DFT results

KBi$_5$S$_8$ (C2/m)
functional: HSE06
E$_f$: -0.45 eV/atom